Computed values

Calculations on the adsorbed product of the step O-SiCl3* + NH3 → O-SiCl2(NH2)* + HCl (earlier: SiCl4 binds at O-H and loses Cl as HCl) on (101)-oriented α-cristobalite SiO$_{2}$ with a single-silanol surface concentration of 4.9 × 10¹⁴ cm⁻² (areal coverage of 0.61 per square nanometer) with r2SCAN on r2SCAN+rVV10 geometries (remark: the product may have lower forms) yield an adsorption-induced vacuum level shift ΔE$_{vac}$ (relative to the surface without adsorbate) of -0.18 eV.
With r2SCAN on r2SCAN+rVV10 geometries, we obtain for intact adsorbed SiCl4 on amorphous Al$_{2}$O$_{3}$ surface with OH at an areal density of 7.2 nm⁻² (areal coverage of 0.90 per square nanometer) (remark: one small patch, and a learned potential made the glass; the surface is metastable, as it has a lower form; a bond of the surface opens) an adsorption-induced vacuum level shift ΔE$_{vac}$ (relative to the surface without adsorbate) of 0.93 eV.
With r2SCAN on r2SCAN+rVV10 geometries, we obtain for reacted H2O (split into OH (on Hf) and H (on O)) on bare monoclinic HfO2(-111) (coverage 0.76 per nm²) (remark: other products may be lower) an adsorption-induced vacuum level shift ΔE$_{vac}$ (relative to the surface without adsorbate) of -0.09 eV.
Calculations on intact adsorbed GaMe3 on Si(100)-(2×1) with every dimer capped by one OH and one H, the OH groups aligned on one side of the row (areal coverage of 0.85 per square nanometer) with r2SCAN on r2SCAN+rVV10 geometries yield an adsorption-induced vacuum level shift ΔE$_{vac}$ (relative to the surface without adsorbate) of 0.40 eV.
With r2SCAN on r2SCAN+rVV10 geometries, we obtain for intact adsorbed Hf(NMe2)4 on amorphous InGaZnO$_{4}$ surface with OH at an areal density of 6.9 nm⁻² (areal coverage of 0.86 per square nanometer) (remark: one small patch, and a learned potential made the glass; the surface is metastable, as it has a lower form) an adsorption-induced vacuum level shift ΔE$_{vac}$ (relative to the surface without adsorbate) of -0.36 eV.